First-principles data

DFT-HSE06 run on BaAuAlGe2 [I4mm, #107] finished: formation energy per atom = -0.5 eV per atom
DFT-PBEsol run on MgHgSe2 [P21/m] finished: formation energy per atom = -0.7 eV per atom
DFT-HSE06 run on ordered Cd0.25Hg0.5Zn0.25Te [Cm, #8] finished: formation energy per atom = -0.4 eV per atom
DFT-r2SCAN run on In3As2Sb [Imm2, #44] finished: formation energy per atom = -0.3 eV per atom
DFT-HSE06 run on Li2AgSbS4 [I-42m, #121] (remark: doubtful: it includes the strain energy of another functional's geometry) finished: formation energy per atom = -0.7 eV per atom
mBEEF run on Zr3As4 [I-43d, #220] finished: formation energy per atom = -1.0 eV per atom
AM05 run on Nb2Ru3Co [R-3m, #166] (remark: doubtful: it includes the strain energy of another functional's geometry) finished: formation energy per atom = -0.1 eV per atom
RPA@r2SCAN run on ordered K0.5Rb0.5HI2 [I422, #97] finished: formation energy per atom = -0.9 eV per atom
DFT-PBEsol run on Rb4HI3 [Pm-3m, #221] finished: formation energy per atom = -1.2 eV per atom
DFT-HSE06 run on Lu6In2O [Fm-3m] (remark: doubtful: it includes the strain energy of another functional's geometry) finished: formation energy per atom = -0.9 eV per atom
DFT-PBEsol run on AgBiSF2 [Cmcm] finished: formation energy per atom = -1.3 eV per atom
LAK run on HfNi2Cu [I4/mmm, #139] finished: formation energy per atom = -0.3 eV per atom
DFT-r2SCAN run on RbGaH [R-3m, #166] finished: formation energy per atom = -0.2 eV per atom
DFT (LDA) run on Ca2MgS3 [P-3m1, #164] finished: formation energy per atom = -2.2 eV per atom
DFT (LDA) run on HfSnS3Se [Pm, #6] finished: formation energy per atom = -1.1 eV per atom
r2SCAN+rVV10 run on ScZrIr2 [P4/mmm, #123] finished: formation energy per atom = -1.0 eV per atom
BEEF-vdW run on La2CCl [R-3m, #166] finished: formation energy per atom = -1.1 eV per atom
PET-OMat-S (machine-learned potential) run on Zn3Ga3SbAs2S3 [Cm, #8] finished: formation energy per atom = -0.5 eV per atom
DFT-HSE06 run on Sr2Pd [I4/mcm, #140] (remark: doubtful: it includes the strain energy of another functional's geometry) finished: formation energy per atom = -0.5 eV per atom
DFT-PBEsol run on MoNbAl6 [Cmmm, #65] finished: formation energy per atom = -0.3 eV per atom
PET-MAD-S 1.6 (machine-learned potential) run on Lu2CS [P63/mmc, #194] finished: formation energy per atom = -1.6 eV per atom
PET-MAD-S 1.6+D3(BJ) (machine-learned potential) run on Zn2CdAl3Bi3Te3 [Cm] finished: formation energy per atom = -0.3 eV per atom
DFT-HSE06 run on MAX-phase Mn2GaC finished: formation energy per atom = 0.1 eV per atom
DFT-r2SCAN run on IrTiCu6 [P4/mmm, #123] finished: formation energy per atom = 0.1 eV per atom